DFT results

At the PBEsol level, Pb2Sn3HgSe6 (Cm) shows a G_VRH of 19.67 GPa, an E_VRH of 52.75 GPa, a Poisson's ratio (Hill) of 0.341, a longitudinal sound velocity vl (polycrystalline) of 3.280 km s⁻¹, an isotropic aggregate VS of 1.611 km s⁻¹ and a Debye characteristic temperature from elastic data of 180.9 K.

At the MACE-MPA-0 (machine-learned potential) level, MnFe2Pt (I4/mmm) (remark: not the ground state; doubtful: it relaxed to a cell whose proportions differ from the given one's by over 8%) shows a G_VRH of 76.01 GPa, an E_VRH of 194.7 GPa, an elastic stiffness constant C11 of 296.6 GPa, an elastic stiffness constant C12 of 140.5 GPa, an elastic stiffness constant C13 of 126.5 GPa and an elastic stiffness constant C33 of 128.3 GPa.

At the EAM (force field) level, TiMo2 (Cmcm) shows a G_VRH of 95.41 GPa, an E_VRH of 246.7 GPa, a Poisson's ratio (Hill) of 0.293, a longitudinal sound velocity vl (polycrystalline) of 6.286 km s⁻¹, an isotropic aggregate VS of 3.404 km s⁻¹ and a Debye characteristic temperature from elastic data of 447.7 K.

At the PET-OMat-S (machine-learned potential) level, Sc2AgZn (Cmcm) shows a G_VRH of 35.52 GPa, an E_VRH of 92.00 GPa, a Poisson's ratio (Hill) of 0.295, a longitudinal sound velocity vl (polycrystalline) of 4.680 km s⁻¹, an isotropic aggregate VS of 2.524 km s⁻¹ and a Debye characteristic temperature from elastic data of 311.2 K.

According to MACE-MPA-0 (machine-learned potential), SrNiGe (P4/nmm) has a G_VRH of 23.10 GPa, an E_VRH of 58.21 GPa, an elastic stiffness constant C11 of 101.7 GPa, an elastic stiffness constant C12 of 8.93 GPa, an elastic stiffness constant C13 of 32.26 GPa and an elastic stiffness constant C33 of 39.20 GPa.

According to SevenNet-0 (machine-learned potential), LaNiAs (I41md) has a G_VRH of 29.68 GPa, an E_VRH of 80.86 GPa, an elastic stiffness constant C11 of 133.3 GPa, an elastic stiffness constant C12 of 68.27 GPa, an elastic stiffness constant C13 of 83.49 GPa and an elastic stiffness constant C33 of 150.4 GPa.

According to PET-OMAD-S (machine-learned potential), Hf5TiIn2 (C222) has a G_VRH of 49.52 GPa, an E_VRH of 128.1 GPa, a highest Γ-point phonon frequency of the simulation cell of 197.3 cm^-1, an enthalpy of mixing ΔH_mix from the I4/mmm end members Ti3In and Hf3In of 15.02 meV/atom, a Poisson's ratio (Hill) of 0.293 and a longitudinal sound velocity vl (polycrystalline) of 3.788 km s⁻¹.

At the PET-OMAD-S (machine-learned potential) level, InGa2NAs2 (Imm2) shows a G_VRH of 38.36 GPa, an E_VRH of 99.45 GPa, a Poisson's ratio (Hill) of 0.296, an empirically estimated Vickers hardness of 5.793 GPa, a longitudinal sound velocity vl (polycrystalline) of 4.775 km s⁻¹ and an isotropic aggregate VS of 2.570 km s⁻¹.

At the SOGGA level, InGa3P2Sb2 (R3m) shows a G_VRH of 31.71 GPa, an E_VRH of 81.07 GPa, an elastic stiffness constant C11 of 106.4 GPa, an elastic stiffness constant C12 of 37.46 GPa, an elastic stiffness constant C13 of 32.75 GPa and an elastic stiffness constant C33 of 131.3 GPa.

At the SevenNet-0 (machine-learned potential) level, Nb3VGa2C2 (P3m1) shows a G_VRH of 48.13 GPa, an E_VRH of 131.7 GPa, an elastic stiffness constant C11 of 226.2 GPa, an elastic stiffness constant C12 of 132.8 GPa, an elastic stiffness constant C13 of 138.1 GPa and an elastic stiffness constant C33 of 223.1 GPa.

According to PET-MAD-S 1.6 (machine-learned potential), Al3ZnP2 (C2/m) has a G_VRH of 16.30 GPa, an E_VRH of 45.76 GPa, a highest Γ-point phonon frequency of the simulation cell of 404.6 cm^-1, an enthalpy of mixing ΔH_mix from the P-3m1 end members Al2P and Zn2P of 1.280 meV/atom, a Poisson's ratio (Hill) of 0.404 and a longitudinal sound velocity vl (polycrystalline) of 5.391 km s⁻¹.

At the PET-OMAD-S (machine-learned potential) level, CuSbSe (Pnma) shows a G_VRH of 21.27 GPa, an E_VRH of 56.69 GPa, a Poisson's ratio (Hill) of 0.332, a longitudinal sound velocity vl (polycrystalline) of 3.736 km s⁻¹, an isotropic aggregate VS of 1.872 km s⁻¹ and a Debye characteristic temperature from elastic data of 216.4 K.

According to PET-OMat-S (machine-learned potential), Ag2HgSiSe3Te (Cm) has a G_VRH of 14.45 GPa, an E_VRH of 38.85 GPa, a Poisson's ratio (Hill) of 0.345, a longitudinal sound velocity vl (polycrystalline) of 3.193 km s⁻¹, an isotropic aggregate VS of 1.554 km s⁻¹ and a Debye characteristic temperature from elastic data of 171.1 K.

According to SevenNet-l3i5 (machine-learned potential), TaRuFeZn (F-43m) has a G_VRH of 44.44 GPa, an E_VRH of 125.3 GPa, an elastic stiffness constant C11 of 266.1 GPa, an elastic stiffness constant C12 of 212.4 GPa, an elastic stiffness constant C44 of 62.33 GPa and a Poisson's ratio (Hill) of 0.409.

At the PET-OMat-S (machine-learned potential) level, Hf2ZrNbN4 (P4mm) shows a G_VRH of 128.0 GPa, an E_VRH of 328.9 GPa, an elastic stiffness constant C11 of 424.9 GPa, an elastic stiffness constant C12 of 232.5 GPa, an elastic stiffness constant C13 of 110.7 GPa and an elastic stiffness constant C33 of 536.5 GPa.

At the SevenNet-0 (machine-learned potential) level, WRu2Pd (P4/mmm) shows a G_VRH of 70.35 GPa, an E_VRH of 195.8 GPa, an elastic stiffness constant C11 of 398.0 GPa, an elastic stiffness constant C12 of 220.7 GPa, an elastic stiffness constant C13 of 286.6 GPa and an elastic stiffness constant C33 of 325.5 GPa.